Calculated properties

1. Ga2AlSb3 (gallium aluminum antimonide) [P6_3mc]: GGA-PBEsol (remark: doubtful: the gap is so narrow that the bands may be inverted) conduction-band effective mass 0.02 m_0
2. InGa3O6 (indium gallium oxide) [Cm], under biaxial strain of -2% in the (010) plane: GGA-PBE conduction-band effective mass 0.21 m_0
3. InScO3 (indium scandium oxide) [P6_3/mmc], (0001) biaxial strain, ε∥ = +1.5%, ε⊥ = 0: GGA-PBEsol conduction-band effective mass 0.29 m_0
4. LiSbO2 [R-3m]: LDA (remark: doubtful) conduction-band effective mass 0.42 m_0
5. tin(II) sulfide [Cmcm], in the SnSe lattice: rev-vdW-DF2 conduction-band effective mass 0.16 m_0; vs lab value: unstrained SnS (orthorhombic, Pnma): electron mass 0.45 m_e (density-of-states)
6. CsCdF2I [Pmmm], under biaxial strain of +1% in the (001) plane: PBE+D3(BJ) conduction-band effective mass 0.35 m_0
7. MgZn2S3 (magnesium zinc sulfide) [P3m1]: GGA-PBE conduction-band effective mass 0.20 m_0
8. manganese(II) sulfide [R-3m], (0001) biaxial strain, ε∥ = +3.6%, ε⊥ = 0: GGA-PBEsol conduction-band effective mass 0.86 m_0
9. MoWS4 (molybdenum tungsten sulfide) [C2/m], under biaxial strain of -0.5% in the (100) plane: GFN1-xTB (tight binding) (remark: doubtful) conduction-band effective mass 1.16 m_0
10. WSSe [P-6m2]: PBE+D3(BJ) (remark: doubtful) conduction-band effective mass 0.44 m_0
11. HfTiCl8 [P2]: LDA (remark: doubtful) conduction-band effective mass 4.46 m_0
12. K2TlScBr6 [Fm-3m], at 4 GPa: GGA-PBE conduction-band effective mass 0.96 m_0
13. GaAl2AsSb2 [P3m1]: GGA-PBE conduction-band effective mass 0.07 m_0
14. LaCN2Cl [P21/m], +4.5% biaxial strain in the (001) plane, other dimensions held: optB88-vdW (remark: doubtful) conduction-band effective mass 4.31 m_0
15. MoWS2Se2 [P-6m2]: r²SCAN (remark: doubtful) conduction-band effective mass 0.50 m_0
16. SiGe3C4 [P-43m], +2% strain along the [001] axis, no transverse cell relaxation: GGA-PBEsol conduction-band effective mass 0.39 m_0
17. In3GaP4 (indium gallium phosphide) [Pmm2], under biaxial strain of +3% in the (001) plane: GGA-PBEsol conduction-band effective mass 0.05 m_0
18. Ga2SeS [P6_3mc], uniaxially strained by +1% along [1-100]: PBEsol+D3 (remark: doubtful) conduction-band effective mass 0.42 m_0
19. Zn2Al2O5 (zinc aluminum oxide) [P6_3/mmc]: GGA-PBEsol conduction-band effective mass 0.30 m_0
20. Mo2S2SeTe [P3m1], -2.4% biaxial strain in the (0001) plane: LDA conduction-band effective mass 0.44 m_0
21. Pb2MoWO8 [I-4]: GGA-PBEsol (remark: doubtful) conduction-band effective mass 1.24 m_0
22. SiSbAsO7 [P6_3], under an applied pressure of 20 GPa: r²SCAN+rVV10 conduction-band effective mass 0.47 m_0
23. spinel Y2CdS4 [Fd-3m], +3% biaxial strain in the (001) plane: GGA-PBEsol conduction-band effective mass 0.22 m_0
24. InGa3AlP5 (indium gallium aluminum phosphide) [R3m], (0001) biaxial strain, ε∥ = +2.25%, ε⊥ = 0: r²SCAN conduction-band effective mass 0.18 m_0
25. GeSi3O8 [P2/m], -2.4% uniaxial strain along [100], other dimensions held: GGA-PBEsol conduction-band effective mass 0.48 m_0
26. KMgYN2 (potassium magnesium yttrium nitride) [P-4m2], under an applied pressure of 1 GPa: revPBE+SOC conduction-band effective mass 0.34 m_0
27. SiGeO4 [F-43m]: PBE+U conduction-band effective mass 0.47 m_0
28. YLuO3 [P3m1], -1.5% biaxial strain in the (0001) plane: GGA-PBEsol conduction-band effective mass 0.46 m_0
29. Pb2ZrTiO6 [P4mm], +2.4% biaxial strain in the (110) plane, other dimensions held: GGA-PBEsol (remark: doubtful) conduction-band effective mass 0.83 m_0
30. GaTe, sheet, -1% biaxial strain in its plane: LDA conduction-band effective mass 0.27 m_0
31. Cs2Sr2BrCl5 [I4/mmm]: GGA-PBEsol conduction-band effective mass 0.40 m_0
32. PdP2 [C2/c], +0.5% biaxial strain in the (001) plane: GGA-PBE conduction-band effective mass 0.23 m_0